BaPd₂AsP (space group I4/mmm); DFT (r2SCAN); maximum phonon frequency ω_max at the Gamma point (no NAC) 281 cm-1; minimum optical vibrational frequency 68 cm-1; frequency ω for in-phase motion of barium and its periodic copies 98 cm-1
K₆MnSe₄ (space group P6₃mc); r2SCAN+rVV10; magnetization M 0.00 μ_B/atom
SrGaSnH (space group P3m1); hybrid DFT (HSE06); calculated Eg 0.89 eV
NaBa₃SnSb (space group Pmn2₁), gap: G0W0, wavelength: 1064, thickness: 500; G0W0@r2SCAN; calculated G₀W₀ quasiparticle gap to which the spectrum is aligned 0.64 eV; calculated Eg^G₀W₀ 0.64 eV
CsBr₄Cl (space group P2₁/m); r2SCAN+rVV10 with independent particles and HSE06's gap; high-frequency dielectric constant ε∞ in the independent-particle approximation 4.29; Abbe number Vd 9.3; difference in optical absorption threshold between polarizations 0.38 eV; photovoltaic efficiency limit for an absorber thickness of 500 nm 1.8 %; α(589 nm) 0.00 per μm
Cs₄PtH₄ (space group Pmmm); r2SCAN+rVV10; volume per atom 44.0 Å³/atom
PbLaO₂Cl (space group I4mm); DFT (r2SCAN); D_calc 6.52 g/cm3; E_compound − E_competing phases 29 meV per atom; cohesive energy Ec 5.32 eV/atom
HgNbO₃ (space group C2/m); DFT (r2SCAN); CBM effective mass 0.56 mₑ
K₃Ti₂O₄F₃ (space group Fmm2); r2SCAN+rVV10; formation enthalpy -3.14 eV/atom
KLiCdSe2 (space group P3m1); G0W0@r2SCAN (with r2SCAN's spin-orbit coupling added); calculated Eg^dir (G0W0+SOC) 2.65 eV; calculated ΔEg (direct minus fundamental, SOC-corrected G0W0) 0.00 eV
NaBaBr3 (space group Pnma); DFT (r2SCAN); D_calc 4.32 g/cm3; E_compound − E_competing phases 33 meV per atom; cohesive energy Ec 3.64 eV/atom
MgCuAs (space group Pnma); hybrid DFT (HSE06); calculated minimum direct band gap 0.65 eV
Cs2CuVS4 (space group Fddd); r2SCAN+rVV10; volume per atom 28.6 Å³/atom
NaGaS2 (space group Pna21); DFT (r2SCAN); D_calc 2.82 g/cm3; E_compound − E_competing phases 10 meV per atom; cohesive energy Ec 3.58 eV/atom
LuCuTe₂ (space group P3m1); hybrid DFT (HSE06); calculated Eg 1.21 eV
NaYBr₄ (space group P2/c); DFT (r2SCAN); maximum phonon frequency ω_max at the Gamma point (no NAC) 212 cm-1; position of the strongest Raman peak between 120 and 400 cm⁻¹ 153 cm-1; differential Raman cross-section per unit volume of the most intense peak between 120 and 400 cm⁻¹ 59.6 10⁻⁹ per cm and steradian; total Raman scattering efficiency in the 120–400 cm⁻¹ range (excluding LO modes) 121.8 10⁻⁹ per cm and steradian; integrated intensity of the strongest Raman peak between 120 and 400 cm⁻¹ relative to the whole spectrum 19 %